We ran r²SCAN on Hf2MnRu (space group Fm-3m) and found that its colour CIELAB (L*) is 75, its colour CIELAB (a*) is -1, its colour CIELAB (b*) is -2 and its colour CIELAB (C*) is 2.